At the HSE06 hybrid DFT level, interstitial F in amorphous In-Ga-Zn-O with an In:Ga:Zn atomic ratio of 1:3:2 (site where it relaxes to a fluoride ion in charge state -1, F coordinated to two Ga atoms at 1.97 and 2.20 Å, E$_{F}$ at the CBM, relative to ½F$_{2}$) (remark: a learned potential made the glass; not checked against measurements; one site in one model) shows an energy of formation for charge state -1 of -3.16 eV.

According to optB88-vdW//rev-vdW-DF2, Rh(cyclo[C(CH2)CHCHCHCH])(chd) adsorbed on Rh(100) (chd: 1,3-cyclohexadiene) (remark: the same calculation in rev-vdW-DF2 missed its lab check; an adsorbate's ring lies on the surface, and has nearly left its metal; some starts fell apart, so it may be short-lived) has a ΔE$_{f}$ (vs. Rh(s), CH$_{4}$(g), H$_{2}$(g)) of 8.80 eV.

According to HSE06 hybrid DFT, a vacant In site near the interface of Al$_{2}$O$_{3}$ with In-terminated InP(001) (1.2 Å into the InP from interface 1, the upper cation-terminated (001) face of InP against Al2O3, at a site bonded to 2 O + 2 P, Fermi level at the VBM of InP, against tetragonal In) (remark: one site in one model; the defect moves or rebonds away from this site; a charge may be bound only by the small cell; a hybrid's energy for a metal is a doubtful reference; not checked against measurements) has a formation energy for a defect charge of +3 of 0.11 eV and a formation energy for a defect charge of +2 of 0.82 eV.

At the r2SCAN meta-GGA level, a silicon vacancy near the interface between SiO$_{2}$ and Si(001) in model 3 (4.9 Å inside the Si as measured from interface 1, site with 4 bonds to Si, E$_{F}$ = 0 (VBM of Si), relative to elemental Si) (remark: one site in one model; a nearby site is lower; a lower state of another sort isn't counted; not checked against measurements) shows a formation energy for a defect charge of -1 of 4.25 eV.

According to HSE06 hybrid DFT, F on O's site in amorphous In-Ga-Zn oxide (In:Ga:Zn = 1:3:6) (at an O site originally bonded to Ga at 1.83 Å, Zn at 1.94 Å, Zn at 1.94 Å, Zn at 2.40 Å, Fermi level at the conduction band minimum, against ½F2 and ½O2) (remark: a learned potential made the glass; not checked against measurements; one site in one model) has an energy of formation for charge state +1 of -0.55 eV.

According to HSE06 hybrid DFT, interstitial C near the SiO$_{2}$/4H-SiC interfaces on both polar faces (model 3) (1.9 Å into the 4H-SiC from interface 1, the Si face, (0001), of 4H-SiC against SiO2, bonded to 1 C + 2 Si at charge +2, bonded to 4 Si at charge -2, Fermi level at the VBM of 4H-SiC, against graphite) (remark: one site in one model; the defect moves or rebonds away from this site; its depth differs with its charge; not checked against measurements) has a formation energy for a defect charge of -1 of 7.78 eV and a formation energy for a defect charge of -2 of 10.75 eV.

According to r²SCAN+rVV10//rev-vdW-DF2, ZrBr2 adsorbed on Al-terminated D023-ZrAl3(110) (remark: the same calculation in rev-vdW-DF2 missed its lab check) has a ΔE$_{f}$ (vs. Zr(s), HBr(g), H$_{2}$(g)) of -4.45 eV.

At the optB88-vdW//rev-vdW-DF2 level, Hf(HF)(NH)F2 adsorbed on Hf/N-terminated HfN(100) (remark: the same calculation in rev-vdW-DF2 missed its lab check; some starts fell apart, so it may be short-lived) shows an E$_{f}$ (vs. Hf(s), HF(g), NH$_{3}$(g), H$_{2}$(g)) of -6.65 eV.

According to HISS, interstitial H near the a-HfO$_{2}$/a-SiO$_{2}$ interface (d = 1.8 Å from interface 1 into a-HfO$_{2}$, bonding: 1 O (q = +1), 2 Hf (q = -1), E$_{F}$ = VBM of a-HfO$_{2}$, reference: molecular H$_{2}$) (remark: one site in one model; not checked against measurements) has a formation energy for a defect charge of -1 of 5.31 eV.

According to rev-vdW-DF2, SiH$_{3}$ adsorbed on Ru/Si-terminated CsCl-type RuSi(110) precovered with 12.3 O per nm² (0.97 nm² surface supercell) (remark: this method missed its lab check on clean surfaces; the surface itself rearranges; the layer rearranges into a lower form than its reference; the search may have missed a lower arrangement of the layer; may include a further rebuilding of the surface) has a formation energy relative to SiH$_{4}$(g) and H$_{2}$(g) of -0.19 eV and a ΔΔE_ads vs. clean surface (positive = weaker binding) of 1.15 eV.

At the HISS level, Fe on Si's site near the interface of pseudomorphic Si0.75Ge0.25 on Si(001) (2.1 Å into the Si0.75Ge0.25 from interface 1, at a site bonded to 4 Si, Fermi level at the VBM of Si0.75Ge0.25, against bcc Fe and Si) (remark: one site in one model; a hybrid's energy for a metal is a doubtful reference; not checked against measurements) shows a formation energy for a defect charge of +1 of 2.63 eV, a formation energy for a defect charge of 0 of 2.59 eV, a formation energy for a defect charge of -1 of 2.88 eV and a formation energy for a defect charge of -2 of 3.84 eV.

According to RPBE//rev-vdW-DF2, OOH adsorbed on Ru(0001) precovered with 9.8 CO per nm² (1.02 nm² cell) (remark: the same calculation in rev-vdW-DF2 missed its lab check on clean surfaces; an adsorbed state may be short-lived) has a formation energy relative to H$_{2}$O(g) and H$_{2}$(g) of 3.59 eV.

At the HISS level, interstitial H near the interface of SiO2 on relaxed Si0.25Ge0.75(001) (2.8 Å into the amorphous SiO2 from interface 2, bonded to 1 Ge at charge +1, bonded to 1 H at charge -1, Fermi level at the VBM of Si0.25Ge0.75, against H2 molecules) (remark: one site in one model; the defect moves or rebonds away from this site; not checked against measurements) shows a formation energy for a defect charge of 0 of 0.99 eV and a formation energy for a defect charge of -1 of 1.54 eV.

At the rev-vdW-DF2 level, CC(O)CHC(CF$_{2}$)O on the (101) face of Al/Cu-terminated θ-CuAl$_{2}$ (remark: this method missed its lab check) shows a formation energy relative to CH$_{4}$(g), H$_{2}$O(g), HF(g) and H$_{2}$(g) of 7.41 eV.

According to rev-vdW-DF2, CHCHCHC on O-precovered Ir(111) (5.8 O/nm²) (1.03 nm² surface supercell) (remark: this method missed its lab check on clean surfaces) has a formation energy relative to CH$_{4}$(g) and H$_{2}$(g) of 4.18 eV and a ΔΔE_ads vs. clean surface (positive = weaker binding) of 0.64 eV.

At the r²SCAN+rVV10//rev-vdW-DF2 level, the SiH$_{2}$I adsorbate on the CoSi(100) slab with mixed Co–Si termination and a pre-existing adlayer of 4.3 PF$_{3}$ units per nm² (1.17 nm² surface supercell) (remark: the same calculation in rev-vdW-DF2 missed its lab check on clean surfaces; the slab's lower magnetic state isn't used) shows a formation energy taking SiH$_{4}$(g), HI(g) and H$_{2}$(g) as reference states of -1.72 eV and a ΔΔE_ads vs. clean surface (positive = weaker binding) of 1.31 eV.